Simulation summary

TiZr2S2Se4 [P3m1] by revTPSS (remark: doubtful: it includes the strain energy of another functional's geometry) → formation energy -1.36 eV per atom
Na2MgZnB2N4 [C222] by r2SCAN → mass per unit volume 2.454 g cm⁻³, average nearest-neighbor distance 1.683 Å, unit-cell parameter a 5.688 Å, unit-cell edge length b 8.922 Å, unit cell dimension c 5.688 Å, avg. distance from Mg to its 4 NNs 2.219 Å
stannite-type SnCdCu2Te4 by Hartree-Fock (remark: doubtful) → calculated energy band gap 6.18 eV
ScZrAu6 [P4/mmm] by PET-OMat-S (machine-learned potential) (remark: without LO-TO splitting) → highest optical phonon frequency at Γ 158 cm^-1
AlNi4 [I4/m] by HSE06 → density of states within about 0.4 eV of the Fermi energy 0.687 states/eV per atom
CuNiRhTi [Pmmm], on the lattice of HfRhNiCu by HSE06 → calculated energy band gap 0.00 eV
YCa3 [Pm-3m] by PET-MAD-S 1.6 (machine-learned potential) → min. optical phonon freq. at Γ (imag. as negative) 117.6 cm^-1
Bi3AgO6 [P2/m] by PBEsol → hole effective mass m_h* harmonically averaged over directions 2.541 m_0, G_H 31.36 GPa, polycrystalline Young's modulus (Hill) 84.03 GPa, ν_VRH 0.340, aggregate compressional wave velocity V_P 3.755 km s⁻¹
MgIn2S4 [P-42m] by PBEsol (remark: doubtful) → hole effective mass m_h* harmonically averaged over directions 0.525 m_0
TaW3 [P4/mmm], on the lattice of W3Mo by LDA → density of states within about 0.2 eV of the Fermi energy 0.363 states/eV per atom, average Fermi velocity 8.313 10⁵ m/s
PbThNa2SeS3 [Pm] by PBEsol → θ_D from elastic constants 226.9 K
BaIn2O4 [I41/amd], on the lattice of BaAu2O4 by EV93 → average high-frequency dielectric constant 4.025, long-wavelength index of refraction (isotropic average) 2.006, Δn (n_e − n_o) 0.045